Relaxed structures from a DFT study of SiH3(NiPr2) adsorbed on aminated monoclinic HfO2(001), with 3.8 bridging NH2 and 3.8 bridging OH per nm²

They can include metastable forms and reference structures, such as a clean host or a free molecule. Learned potentials proposed many of the starting structures, and made any amorphous part.

A slab (C6H41Hf32N9O64Si), relaxed in r2SCAN+rVV10 with the first 40 atoms held:
153
Lattice="10.179 0 0 0 10.3684 0 0 0 33" pbc="T T F"
H 4.284 1.05 5.001
H 9.373 1.047 5
H 4.287 6.232 5
H 9.374 6.232 5.001
H 3.098 2.048 5.49
H 8.188 2.046 5.488
H 3.101 7.231 5.486
H 8.187 7.23 5.488
N 3.767 1.36 5.815
N 8.857 1.359 5.814
N 3.769 6.543 5.813
N 8.856 6.543 5.814
O 4.429 3.962 6.258
O 9.518 3.962 6.258
O 4.428 9.146 6.258
O 9.518 9.146 6.258
H 0.518 0.019 6.366
H 5.608 0.019 6.365
H 0.519 5.203 6.365
H 5.607 5.203 6.369
O 1.145 0.739 6.639
O 6.234 0.739 6.64
O 1.146 5.925 6.638
O 6.234 5.923 6.642
Hf 2.993 4.974 7.156
Hf 8.082 4.974 7.157
Hf 2.992 10.159 7.157
Hf 8.082 10.158 7.157
Hf 5.071 2.413 7.383
Hf 10.161 2.412 7.382
Hf 5.071 7.597 7.383
Hf 10.16 7.596 7.383
O 1.775 3.385 7.637
O 6.864 3.384 7.637
O 1.775 8.568 7.637
O 6.864 8.569 7.637
O 3.574 1.24 8.471
O 8.664 1.239 8.471
O 3.574 6.424 8.47
O 8.663 6.423 8.471
O 4.038 3.897 8.775
O 9.129 3.897 8.775
O 4.038 9.082 8.774
O 9.127 9.081 8.775
O 0.783 1.689 9.326
O 5.871 1.691 9.329
O 0.782 6.873 9.327
O 5.871 6.876 9.329
Hf 2.463 2.777 9.657
Hf 7.554 2.776 9.657
Hf 2.463 7.96 9.656
Hf 7.553 7.96 9.657
Hf 4.697 0.223 10.11
Hf 9.786 0.223 10.11
Hf 4.698 5.407 10.109
Hf 9.788 5.406 10.112
O 1.32 4.299 10.372
O 6.412 4.303 10.365
O 1.318 9.482 10.37
O 6.409 9.484 10.369
O 3.126 1.334 11.047
O 8.217 1.334 11.047
O 3.128 6.517 11.045
O 8.217 6.518 11.049
O 3.625 3.841 11.332
O 8.716 3.84 11.332
O 3.623 9.024 11.329
O 8.711 9.024 11.332
O 0.341 0.872 12.011
O 5.425 0.866 12.015
O 0.34 6.055 12.017
O 5.428 6.052 12.015
Hf 7.144 4.946 12.269
Hf 2.06 4.952 12.273
Hf 2.056 10.135 12.267
Hf 7.144 10.134 12.269
Hf 4.287 2.404 12.72
Hf 9.381 2.403 12.721
Hf 4.288 7.587 12.719
Hf 9.369 7.583 12.721
O 0.898 3.466 13.036
O 5.993 3.45 13.017
O 0.882 8.657 13.035
O 5.981 8.654 13.036
O 2.708 1.281 13.612
O 7.804 1.275 13.611
O 2.712 6.468 13.609
O 7.789 6.459 13.615
O 3.195 3.948 13.909
O 8.28 3.939 13.901
O 3.183 9.128 13.895
O 8.273 9.123 13.904
O 4.966 1.811 14.749
O 10.057 1.812 14.754
O 4.955 7.013 14.75
O 10.035 7.006 14.751
Hf 6.774 2.748 14.977
Hf 1.681 2.761 14.988
Hf 1.665 7.945 14.975
Hf 6.765 7.941 14.99
Hf 3.751 0.214 15.22
Hf 8.843 0.209 15.229
Hf 3.751 5.411 15.245
Hf 8.834 5.395 15.231
O 5.626 4.442 15.638
O 0.515 4.445 15.685
O 0.524 9.634 15.708
O 5.611 9.635 15.7
H 1.142 5.176 15.952
H 6.235 5.158 15.96
H 1.149 10.354 15.993
H 6.235 10.353 15.991
O 2.32 1.222 16.142
O 7.408 1.218 16.141
O 2.25 6.39 16.11
O 7.393 6.405 16.147
N 2.986 8.993 16.547
N 2.99 3.818 16.555
N 8.067 3.818 16.561
N 8.073 9.001 16.561
H 3.661 3.119 16.853
H 8.729 3.125 16.889
H 3.682 8.322 16.854
H 8.735 8.303 16.877
H 2.522 4.136 17.397
H 7.536 4.119 17.371
H 4.512 6.309 17.392
H 2.486 9.304 17.373
H 7.551 9.3 17.377
H 0.762 5.234 18.231
H 2.389 7.078 18.375
H 5.496 4.557 18.761
Si 4.7 5.808 18.785
H 0.032 6.745 18.786
C 0.737 5.953 19.051
C 2.12 6.554 19.297
H 2.104 2.996 19.424
H 5.519 6.867 19.449
N 3.156 5.519 19.476
H 3.854 2.864 19.622
H 0.341 5.454 19.939
C 2.925 3.141 20.128
H 1.355 8.349 20.245
C 2.088 7.564 20.444
C 2.986 4.588 20.608
H 3.065 8.034 20.578
H 2.786 2.457 20.969
H 2.023 4.829 21.067
H 5.048 4.507 21.296
H 1.809 7.086 21.387
C 4.058 4.77 21.682
H 4.093 5.804 22.029
H 3.863 4.123 22.54

A slab (C6H41Hf32N9O64Si), relaxed in r2SCAN+rVV10 with the first 40 atoms held:
153
Lattice="10.179 0 0 0 10.3684 0 0 0 33" pbc="T T F"
H 4.284 1.05 5.001
H 9.373 1.047 5
H 4.287 6.232 5
H 9.374 6.232 5.001
H 3.098 2.048 5.49
H 8.188 2.046 5.488
H 3.101 7.231 5.486
H 8.187 7.23 5.488
N 3.767 1.36 5.815
N 8.857 1.359 5.814
N 3.769 6.543 5.813
N 8.856 6.543 5.814
O 4.429 3.962 6.258
O 9.518 3.962 6.258
O 4.428 9.146 6.258
O 9.518 9.146 6.258
H 0.518 0.019 6.366
H 5.608 0.019 6.365
H 0.519 5.203 6.365
H 5.607 5.203 6.369
O 1.145 0.739 6.639
O 6.234 0.739 6.64
O 1.146 5.925 6.638
O 6.234 5.923 6.642
Hf 2.993 4.974 7.156
Hf 8.082 4.974 7.157
Hf 2.992 10.159 7.157
Hf 8.082 10.158 7.157
Hf 5.071 2.413 7.383
Hf 10.161 2.412 7.382
Hf 5.071 7.597 7.383
Hf 10.16 7.596 7.383
O 1.775 3.385 7.637
O 6.864 3.384 7.637
O 1.775 8.568 7.637
O 6.864 8.569 7.637
O 3.574 1.24 8.471
O 8.664 1.239 8.471
O 3.574 6.424 8.47
O 8.663 6.423 8.471
O 4.038 3.897 8.774
O 9.128 3.897 8.773
O 4.037 9.082 8.776
O 9.129 9.081 8.775
O 0.783 1.689 9.328
O 5.872 1.69 9.328
O 0.782 6.874 9.327
O 5.871 6.875 9.328
Hf 2.464 2.776 9.657
Hf 7.554 2.775 9.656
Hf 2.463 7.961 9.658
Hf 7.553 7.96 9.656
Hf 4.698 0.223 10.11
Hf 9.79 0.222 10.112
Hf 4.696 5.408 10.109
Hf 9.787 5.406 10.109
O 1.319 4.299 10.369
O 6.408 4.299 10.366
O 1.322 9.483 10.374
O 6.411 9.485 10.367
O 3.128 1.333 11.048
O 8.219 1.332 11.048
O 3.126 6.518 11.048
O 8.218 6.518 11.045
O 3.623 3.84 11.329
O 8.712 3.839 11.327
O 3.626 9.025 11.338
O 8.716 9.024 11.332
O 0.342 0.868 12.017
O 5.43 0.868 12.013
O 0.341 6.054 12.013
O 5.427 6.053 12.013
Hf 2.057 4.949 12.268
Hf 7.145 4.95 12.264
Hf 2.063 10.136 12.277
Hf 7.144 10.129 12.269
Hf 4.287 2.4 12.72
Hf 9.371 2.398 12.718
Hf 4.287 7.586 12.725
Hf 9.383 7.589 12.719
O 0.886 3.468 13.03
O 5.98 3.47 13.033
O 0.902 8.65 13.035
O 5.99 8.636 13.024
O 2.712 1.282 13.617
O 7.79 1.274 13.614
O 2.708 6.463 13.615
O 7.805 6.461 13.607
O 3.184 3.941 13.897
O 8.274 3.938 13.893
O 3.197 9.133 13.921
O 8.28 9.121 13.902
O 4.96 1.821 14.743
O 10.033 1.821 14.749
O 10.06 7.001 14.75
O 4.97 6.985 14.75
Hf 1.665 2.756 14.976
Hf 6.769 2.755 14.981
Hf 1.684 7.946 14.987
Hf 6.774 7.929 14.979
Hf 8.834 0.209 15.231
Hf 3.751 5.391 15.227
Hf 8.851 5.395 15.214
Hf 3.748 0.232 15.262
O 5.614 4.44 15.702
O 0.532 4.458 15.691
O 0.514 9.629 15.691
O 5.618 9.614 15.653
H 1.155 5.176 15.983
H 6.237 5.16 15.99
H 6.226 10.327 15.979
H 1.136 10.361 15.97
O 2.245 1.209 16.125
O 7.398 1.225 16.147
O 2.324 6.41 16.145
O 7.414 6.395 16.139
N 8.095 3.818 16.543
N 2.978 3.805 16.552
N 2.982 9.007 16.579
N 8.062 9 16.562
H 3.647 3.115 16.879
H 8.755 3.122 16.868
H 3.635 8.301 16.901
H 8.727 8.31 16.889
H 4.638 1.137 17.284
H 2.446 4.092 17.365
H 7.596 4.153 17.356
H 2.43 9.282 17.383
H 7.527 9.298 17.37
H 6.165 2.797 18.149
H 4.631 4.709 18.516
Si 4.543 0.78 18.73
H 6.32 5.189 18.721
H 5.539 10.051 18.924
H 3.201 0.261 19.072
C 5.518 4.573 19.137
C 5.927 3.101 19.176
N 4.821 2.228 19.598
H 8.007 3.516 19.65
H 7.511 1.847 19.967
C 7.189 2.89 20.013
H 5.306 4.957 20.138
H 2.71 3.834 20.175
H 2.17 2.159 20.328
C 2.777 2.938 20.795
C 4.228 2.483 20.921
H 7.015 3.151 21.06
H 4.799 3.302 21.367
H 3.785 0.43 21.485
H 2.348 3.161 21.775
H 5.405 0.976 21.946
C 4.361 1.282 21.856
H 3.983 1.523 22.851

A slab (C6H41Hf32N9O64Si), relaxed in r2SCAN+rVV10 with the first 40 atoms held:
153
Lattice="10.179 0 0 0 10.3684 0 0 0 33" pbc="T T F"
H 4.284 1.05 5.001
H 9.373 1.047 5
H 4.287 6.232 5
H 9.374 6.232 5.001
H 3.098 2.048 5.49
H 8.188 2.046 5.488
H 3.101 7.231 5.486
H 8.187 7.23 5.488
N 3.767 1.36 5.815
N 8.857 1.359 5.814
N 3.769 6.543 5.813
N 8.856 6.543 5.814
O 4.429 3.962 6.258
O 9.518 3.962 6.258
O 4.428 9.146 6.258
O 9.518 9.146 6.258
H 0.518 0.019 6.366
H 5.608 0.019 6.365
H 0.519 5.203 6.365
H 5.607 5.203 6.369
O 1.145 0.739 6.639
O 6.234 0.739 6.64
O 1.146 5.925 6.638
O 6.234 5.923 6.642
Hf 2.993 4.974 7.156
Hf 8.082 4.974 7.157
Hf 2.992 10.159 7.157
Hf 8.082 10.158 7.157
Hf 5.071 2.413 7.383
Hf 10.161 2.412 7.382
Hf 5.071 7.597 7.383
Hf 10.16 7.596 7.383
O 1.775 3.385 7.637
O 6.864 3.384 7.637
O 1.775 8.568 7.637
O 6.864 8.569 7.637
O 3.574 1.24 8.471
O 8.664 1.239 8.471
O 3.574 6.424 8.47
O 8.663 6.423 8.471
O 4.038 3.897 8.773
O 9.128 3.897 8.774
O 4.037 9.081 8.776
O 9.129 9.081 8.774
O 0.783 1.688 9.328
O 5.871 1.69 9.328
O 0.782 6.873 9.327
O 5.871 6.875 9.328
Hf 2.464 2.776 9.657
Hf 7.554 2.775 9.656
Hf 2.462 7.961 9.658
Hf 7.554 7.96 9.656
Hf 4.698 0.223 10.11
Hf 9.79 0.222 10.112
Hf 4.697 5.408 10.109
Hf 9.786 5.407 10.109
O 1.318 4.297 10.369
O 6.409 4.299 10.367
O 1.321 9.483 10.374
O 6.412 9.486 10.365
O 3.127 1.333 11.049
O 8.219 1.332 11.048
O 3.126 6.519 11.047
O 8.218 6.518 11.046
O 3.623 3.84 11.328
O 8.712 3.839 11.331
O 3.625 9.026 11.337
O 8.717 9.023 11.33
O 0.341 0.869 12.019
O 5.431 0.868 12.011
O 0.342 6.055 12.012
O 5.427 6.052 12.012
Hf 2.057 4.949 12.267
Hf 7.144 4.949 12.265
Hf 2.062 10.136 12.278
Hf 7.145 10.13 12.267
Hf 4.287 2.399 12.719
Hf 9.371 2.399 12.721
Hf 4.287 7.587 12.722
Hf 9.382 7.587 12.719
O 0.884 3.471 13.035
O 5.979 3.471 13.034
O 0.901 8.649 13.037
O 5.992 8.635 13.018
O 2.709 1.282 13.62
O 7.791 1.275 13.615
O 2.707 6.464 13.612
O 7.806 6.458 13.608
O 3.184 3.941 13.894
O 8.272 3.937 13.901
O 3.197 9.134 13.919
O 8.281 9.123 13.897
O 4.961 1.818 14.731
O 4.969 6.988 14.745
O 10.036 1.82 14.755
O 10.056 6.998 14.753
Hf 1.667 2.759 14.979
Hf 6.765 2.754 14.984
Hf 1.683 7.945 14.986
Hf 6.775 7.927 14.973
Hf 8.835 0.208 15.229
Hf 3.751 5.393 15.222
Hf 8.844 5.392 15.224
Hf 3.753 0.231 15.261
O 5.619 9.61 15.647
O 5.61 4.442 15.702
O 0.524 4.454 15.699
O 0.518 9.632 15.69
H 1.148 5.173 15.987
H 6.235 5.161 15.989
H 6.233 10.323 15.962
H 1.14 10.362 15.969
O 2.264 1.217 16.133
O 7.388 1.213 16.146
O 2.323 6.409 16.142
O 7.405 6.395 16.137
N 2.977 3.813 16.545
N 8.075 8.992 16.549
N 8.075 3.812 16.555
N 2.98 9.007 16.575
H 3.641 3.12 16.873
H 8.739 3.117 16.876
H 3.636 8.305 16.897
H 8.744 8.299 16.864
H 4.713 1.248 17.311
H 2.459 4.127 17.357
H 7.555 4.116 17.369
H 2.429 9.288 17.377
H 7.548 9.28 17.366
H 1.974 0.83 18.587
Si 5.423 1.137 18.634
H 6.168 10.224 18.589
H 6.321 2.306 18.758
H 3.763 9.622 19.25
H 4.333 3.833 19.361
H 2.671 3.237 19.465
H 1.326 9.847 19.542
C 1.971 0.361 19.574
N 4.324 1.109 19.944
C 3.56 3.479 20.049
C 3.391 10.342 19.992
H 1.528 1.059 20.289
H 3.319 4.301 20.727
C 4.042 2.252 20.823
H 6.09 2.913 21.094
H 2.773 8.754 21.327
C 3.416 9.636 21.346
H 3.228 1.942 21.485
H 4.431 9.324 21.596
C 5.244 2.587 21.703
H 3.053 10.289 22.143
H 5.554 1.711 22.274
H 5.002 3.393 22.399

A slab (C6H41Hf32N9O64Si), relaxed in r2SCAN+rVV10 with the first 40 atoms held:
153
Lattice="10.179 0 0 0 10.3684 0 0 0 33" pbc="T T F"
H 4.284 1.05 5.001
H 9.373 1.047 5
H 4.287 6.232 5
H 9.374 6.232 5.001
H 3.098 2.048 5.49
H 8.188 2.046 5.488
H 3.101 7.231 5.486
H 8.187 7.23 5.488
N 3.767 1.36 5.815
N 8.857 1.359 5.814
N 3.769 6.543 5.813
N 8.856 6.543 5.814
O 4.429 3.962 6.258
O 9.518 3.962 6.258
O 4.428 9.146 6.258
O 9.518 9.146 6.258
H 0.518 0.019 6.366
H 5.608 0.019 6.365
H 0.519 5.203 6.365
H 5.607 5.203 6.369
O 1.145 0.739 6.639
O 6.234 0.739 6.64
O 1.146 5.925 6.638
O 6.234 5.923 6.642
Hf 2.993 4.974 7.156
Hf 8.082 4.974 7.157
Hf 2.992 10.159 7.157
Hf 8.082 10.158 7.157
Hf 5.071 2.413 7.383
Hf 10.161 2.412 7.382
Hf 5.071 7.597 7.383
Hf 10.16 7.596 7.383
O 1.775 3.385 7.637
O 6.864 3.384 7.637
O 1.775 8.568 7.637
O 6.864 8.569 7.637
O 3.574 1.24 8.471
O 8.664 1.239 8.471
O 3.574 6.424 8.47
O 8.663 6.423 8.471
O 4.042 3.898 8.773
O 9.127 3.899 8.776
O 4.038 9.081 8.771
O 9.128 9.08 8.77
O 0.782 1.692 9.329
O 5.87 1.691 9.326
O 0.777 6.876 9.333
O 5.874 6.873 9.33
Hf 2.465 2.778 9.655
Hf 7.55 2.78 9.657
Hf 2.464 7.958 9.652
Hf 7.558 7.957 9.658
Hf 4.693 0.223 10.104
Hf 9.788 0.221 10.106
Hf 4.708 5.402 10.113
Hf 9.784 5.407 10.116
O 1.32 4.307 10.36
O 6.417 4.303 10.38
O 1.321 9.484 10.363
O 6.408 9.48 10.358
O 3.125 1.331 11.044
O 8.216 1.333 11.036
O 3.132 6.516 11.045
O 8.208 6.515 11.077
O 3.626 3.838 11.324
O 8.715 3.844 11.332
O 3.619 9.022 11.324
O 8.715 9.011 11.319
O 0.329 0.859 12.015
O 5.432 0.868 12
O 0.333 6.044 12.024
O 5.434 6.052 12.024
Hf 7.153 10.14 12.241
Hf 2.057 4.944 12.264
Hf 7.159 4.954 12.299
Hf 2.047 10.127 12.265
Hf 4.289 2.394 12.712
Hf 9.385 2.419 12.716
Hf 4.268 7.577 12.708
Hf 9.367 7.574 12.742
O 0.918 3.442 13.007
O 5.996 3.454 13.016
O 0.88 8.642 13.031
O 5.963 8.664 13.03
O 2.708 1.268 13.603
O 7.809 1.282 13.586
O 2.699 6.455 13.603
O 7.775 6.464 13.703
O 3.197 3.933 13.891
O 8.31 3.958 13.914
O 3.178 9.115 13.893
O 8.261 9.133 13.857
O 4.963 1.796 14.725
O 10.058 1.823 14.746
O 4.947 6.999 14.734
O 10.034 7.017 14.771
Hf 6.779 2.732 14.95
Hf 6.719 7.986 14.937
Hf 1.695 2.741 14.973
Hf 1.679 7.937 14.992
Hf 3.75 0.202 15.22
Hf 8.853 0.21 15.182
Hf 3.747 5.385 15.219
Hf 8.868 5.404 15.338
O 0.544 4.442 15.63
O 5.591 4.395 15.659
O 0.532 9.64 15.685
O 5.621 9.642 15.684
H 6.257 0 15.963
H 6.178 5.096 16.024
H 1.149 5.154 15.972
H 1.154 10.356 15.989
O 2.322 1.214 16.134
O 7.392 1.165 16.099
O 2.312 6.394 16.12
O 7.235 6.392 16.232
N 8.063 3.713 16.493
N 2.996 8.991 16.548
N 8.096 8.966 16.464
N 2.972 3.817 16.553
H 8.797 3.045 16.705
H 8.869 8.389 16.785
H 3.639 3.134 16.891
H 3.668 8.303 16.872
H 9.107 5.997 17.325
H 7.622 9.282 17.303
H 7.613 3.913 17.382
H 2.444 4.129 17.361
H 2.478 9.286 17.368
H 0.828 7.088 17.91
Si 7.604 6.511 17.973
H 6.291 7.247 18.179
H 7.266 5.158 18.513
H 0.669 8.688 18.656
C 0.777 7.621 18.859
H 8.995 10.176 18.901
H 9.933 5.03 19.093
N 8.479 7.476 19.137
H 6.922 8.826 19.221
H 1.733 7.461 19.369
C 9.79 7.117 19.707
C 7.808 8.593 19.82
C 8.656 9.866 19.892
C 9.931 5.625 20.008
H 8.065 0.311 20.317
H 0.692 5.438 20.533
H 9.536 9.737 20.526
H 9.109 5.279 20.638
H 9.853 7.625 20.674
H 6.62 7.343 21.125
C 7.297 8.195 21.206
H 6.76 9.023 21.676
H 8.118 7.917 21.871
